{"formula": "hydroxylated (101) face of α-cristobalite SiO₂ with 4.9 OH nm⁻² present as single silanols", "case": "band of the antisymmetric C-H stretch of CH2 bonded to C and N (2 modes per cell) at the reacting site after the step O-SiMe3* + SiH2(NEt2)2 → O-SiH2(NEt2)* + SiMe3(NEt2) (earlier: SiMe3(NMe2) binds at O-H and loses NMe2 as HNMe2), cell covering 1.6 square nanometres", "xc": "r²SCAN+rVV10", "remark": "the product may have lower forms", "mean internuclear distance r of the bonds taking part in the stretch [Å]": 1.095, "Cartesian spring constant between the bonded atoms along the internuclear axis [eV/Å²]": 29.3}